DFT results

trigonal Sc₂MnIr₃ (P3̄m1)
functional: PET-OMat-S (machine-learned potential)
remark: without LO-TO splitting
highest phonon wavenumber at q = 0 (without LO–TO splitting): 278 cm^-1

tetragonal Nb₂Fe₂In (P4/mbm)
functional: r2SCAN meta-GGA
formation energy: 0.2 eV atom⁻¹